RPA run on cubic Laves phase LaAl2 (Fd-3m), on the r2SCAN structure finished: bulk modulus B0 = 74 GPa [experimental value: bulk modulus = 69 GPa]